DFT results

TiSiO4 [P21/c] by HSE06 → volume 9.0 A^3/atom
Pd3 Sr2 [Cmce] by r2SCAN+D3(BJ)-ATM → volume 23.1 A^3/atom
Y3Pd2Ga [P4/mmm] by r²SCAN → volume 21.9 A^3/atom
CaRh2Ge2 [P4/nmm] by r²SCAN → volume 17.8 A^3/atom
Cd2 Se2 Te1 Zn1 [Cm] by MACE-MPA-0 (machine-learned potential) → volume 30.2 A^3/atom
C1 N2 Zr8 [C2/m] by PET-OMAD-S (machine-learned potential) → volume 17.4 A^3/atom
Pd6 Sn1 Sr2 [C2/m] by r2SCAN+rVV10 → volume 19.8 A^3/atom
WInO4 [P21/c] by r²SCAN → volume 12.1 A^3/atom
NiPt [I41/amd] by LDA → volume 12.5 A^3/atom
O2 Sn1 Sr1 [Pmmn] by MACE-MPA-0 (machine-learned potential) → volume 22.0 A^3/atom
VMoPt12Pd2 [I4/mmm] by HSE06 → volume 14.9 A^3/atom
Be1 Cd2 Se1 Te3 Zn1 [Cm] by SG4 → volume 27.8 A^3/atom
ordered FeSi0.25Ge0.75 [R3] by MACE-MPA-0 (machine-learned potential) → volume 12.2 A^3/atom
ordered W0.4Mo0.6S2 [Cm] by SevenNet-0+D3(BJ) (machine-learned potential) → volume 17.2 A^3/atom
La1 Si1 Zn3 [Fmm2] by r²SCAN → volume 18.7 A^3/atom
ordered YPTe0.25Se0.75 [Cm] by PET-MAD-S 1.6 (machine-learned potential) → volume 22.3 A^3/atom